Calculated properties

Calculations on interstitial Ti in 2H-WSe2 with r2SCAN+rVV10 (remark: this charge state isn't settled) yield a Bader charge of the Ti atom in charge state 0 of 1.19 e.
Calculations on Ti at the Mo position in 2H-MoSe2 [P63/mmc] with r2SCAN+rVV10 yield a Bader charge of the Ti atom in charge state -1 of 1.55 e and a Bader charge of the Ti atom in charge state -2 of 1.54 e.
With r2SCAN, we obtain for interstitial Ti in α-Al2O3 (remark: the guest may have taken a host atom's site) a Bader charge of the Ti atom in charge state +4 of 2.36 e and a Bader charge of the Ti atom in charge state +3 of 2.02 e.